Simulation summary

## h-ScRuSi
r²SCAN with spin-orbit coupling results
mean spin splitting at the Fermi level in r2SCAN: 20 meV

## α-SnS
optB86b-vdW results
density: 5.13 g/cm³
energy above competing phases: -120 meV/atom
experiment: density 5.08 g/cm³ (288 to 298 K)

## NbO2(ClO2) in No. 4
DFT (PBEsol) results
static dielectric constant: 42

## YMoSbO6 in Pca21
PBEsol, for one domain at 0 K results
size of the longitudinal piezoelectric coefficient d along c: 3.7 pC/N

## Mg6SbPN2 in No. 139
DFT (r2SCAN) results
remark: without LO-TO splitting
highest zone-center phonon frequency: 514 cm-1

## Lu2GeS4 in C2/m
hybrid DFT (HSE06) results
theoretical least direct gap: 2.39 eV

## BaAg2GeSi in No. 107
DFT (r2SCAN) results
density: 6.73 g/cm³
energy above competing phases: 38 meV/atom
cohesive energy: 3.58 eV/atom
states at Fermi level: 0.35 per eV per atom

## NaCaBiSe3 in No. 8
r²SCAN+rVV10 results
density: 5.37 g/cm³
energy above competing phases: 22 meV/atom
cohesive energy: 3.66 eV/atom

## beta-Nb2C
DFT (r2SCAN) results
width of the hyperbolic range of photon energy: 0.00 eV
chroma C*: 4
lightness L*: 78
redness a*: -1
yellowness b*: 4
least plasma energy over polarisations: 2.99 eV

## Cs2NaAlCl6 in No. 225
r²SCAN+rVV10 results
net magnetic moment: 0.0 μB/atom

## alpha-Ta2C in No. 164
DFT (r2SCAN) results
phonon-limited resistivity at 300 K: 14 μΩ cm
experiment: resistivity 49 μΩ cm (293 K)

## In2BN in No. 28
r²SCAN+rVV10 results
net magnetic moment: 0.0 μB/atom

## Mg2IrSn2 in No. 141
DFT (r2SCAN) results
redness a* less yellowness b*: -1

## Zn2AlSbN4 in No. 7
PBEsol, harmonic results
top of the phonon spectrum by PBEsol: 775 cm⁻¹
most imaginary phonon (negative, or 0 if there is none) by PBEsol: 0 cm⁻¹
lowest optical phonon at Γ (negative if imaginary) by PBEsol: 106 cm⁻¹
mean frequency of Sb's vibrations by PBEsol: 206 cm⁻¹
mean force constant of Sb by PBEsol: 468 N/m

## LiBO2 in No. 14
DFT (r2SCAN) results
density: 2.24 g/cm³
cohesive energy: 5.91 eV/atom
experiment: density 2.18 g/cm³

## CsBaP in No. 216
r²SCAN+rVV10 results
density: 4.07 g/cm³
energy above competing phases: 190 meV/atom
cohesive energy: 2.92 eV/atom